BaSr2FeSn2O9 in P-3m1 / MS-PBEl (remark: doubtful: it includes the strain energy of another functional's geometry) / energy of mixing from Sr3FeSn2O9 and Ba3FeSn2O9 in the P-3m1 structure: 8.713 meV/atom